{"compound": "gaseous Co(CO)(NO)(PMe3)", "system": "name: carbonyl(nitrosyl)(trimethylphosphine)cobalt", "method": "binary-encounter-Bethe (BEB) theory on Hartree-Fock orbitals with an ωB97M-V threshold", "remark": "not checked against measurements; its ionization threshold is unsure; spin-contaminated", "peak total electron-impact ionization cross section [Å²]": 19.2, "electron energy at the peak of the ionization cross section [eV]": 88}
{"compound": "α-Al2O3", "space_group": "R-3c", "system": "N on O's site next to Zr on Al's site, charge 0, atom: Zr with 1 N at 1.91 Å and 5 O at 2.01 to 2.24 Å, part of the defect", "method": "r2SCAN ΔSCF", "remark": "such values missed their lab check, which had only other elements", "core-level Zr 3d binding-energy shift (relative to Zr on Al's site at charge +1) [eV]": -1.60, "initial-state part of the Zr 3d shift (relative to Zr on Al's site at charge +1) [eV]": -1.51, "final-state (screening) part of the Zr 3d shift (relative to Zr on Al's site at charge +1) [eV]": -0.09}
{"compound": "reduced-density amorphous InGaZnO4 (ρ = 5.24 g cm⁻³)", "system": "O atom (of those within 4 Å) whose 1s level changes most at an O vacancy holding one H (charge -1; with two electrons trapped on metals)", "method": "LAK ΔSCF on r2SCAN geometries", "remark": "not checked against measurements; a learned potential made the glass; without the cell's charged background, about 0.2 eV higher per unit of positive charge; some sites may ionize in a larger cell; some sites include a lasting rearrangement of the glass; most sites are probably less stable than at charge +1", "core-level O 1s binding-energy shift (relative to its element's mean in the defect-free film, mean over the 4 sites where it's bonded to 2 In and 2 Zn) [eV]": -0.44, "core-level O 1s binding-energy shift (relative to its element's mean in the defect-free film, mean over the 5 sites where it's bonded to 1 In, 1 Ga and 1 Zn) [eV]": -0.38}
{"compound": "the reaction NiCl2* → NiCl* + Cl* on Si-terminated NiSi2(111) precovered with 8.7 Cl per nm²", "system": "1.15 nm² cell", "method": "harmonic transition-state theory on r2SCAN+rVV10//rev-vdW-DF2", "remark": "the same calculation in rev-vdW-DF2 missed its lab check on clean surfaces' barriers; the saddle has no imaginary mode on a rigid slab; the surface itself rearranges; any barrier to entering the layer is left out", "log10 of the reaction probability per collision from the gas (300 °C, if the layer doesn't block it)": -7.6}
{"compound": "ferroelectric Pca2_1 HfO2(001) film sandwiched between W(110) electrodes under short-circuit conditions", "system": "8 cation planes thick, bcc W strained to fit the film, abrupt single-domain model, polarization counted from cubic fluorite, with 1 O removed for each outermost cation at its top interface, polarized toward the top interface", "method": "PBEsol on r2SCAN+rVV10 geometries", "remark": "not checked against measurements; includes any change in the interface's reconstruction", "energy change from the stoichiometric interface (relative to O2 at 0 K, uncorrected) [eV per O removed]": 4.63}
{"compound": "epitaxial Al0.25Ga0.75N on GaN(0001) with no misfit strain relaxation", "system": "N vacancy (charge +1; 3.6 Å into the GaN from the interface at the N face (000-1) of GaN; nearest its centre are Ga at 2.0 Å, Ga at 2.0 Å and Ga at 2.0 Å) in a stack", "method": "PBEsol on HSE06 geometries", "remark": "atoms' shifts narrowly missed their lab check; one small model of the interface; the alloy is an ordered stand-in", "initial-state Ga 2p binding-energy shift caused by the defect (mean over 3 atoms 2.0 Å from the defect's centre, the lower in value of 2 sorts there) [eV]": 0.91, "initial-state Ga 2p binding-energy shift caused by the defect (one atom 2.0 Å from the defect's centre, the higher in value of 2 sorts there) [eV]": 0.99, "initial-state N 1s binding-energy shift caused by the defect (mean over 9 atoms 3.2 Å from the defect's centre, the lower in value of 2 sorts there) [eV]": 0.45, "initial-state N 1s binding-energy shift caused by the defect (mean over 3 atoms 3.2 Å from the defect's centre, the higher in value of 2 sorts there) [eV]": 0.52, "initial-state Ga 2p binding-energy shift caused by the defect (one atom 3.2 Å from the defect's centre) [eV]": 0.33}
{"compound": "gaseous BMe3(PH3)", "system": "name: trimethyl(phosphine)boron", "method": "binary-encounter-Bethe (BEB) theory on Hartree-Fock orbitals with an ωB97M-V threshold", "remark": "not checked against measurements", "total electron-impact ionization cross section at 10 eV [Å²]": 0.0397, "total electron-impact ionization cross section at 12 eV [Å²]": 0.772, "total electron-impact ionization cross section at 15 eV [Å²]": 2.31}
{"compound": "Mo2C", "space_group": "Pbcn", "system": "Hf on Mo's site", "method": "RPBE on r2SCAN geometries", "remark": "not checked against measurements", "solution energy (against bulk Hf and bulk Mo) [eV]": -0.91}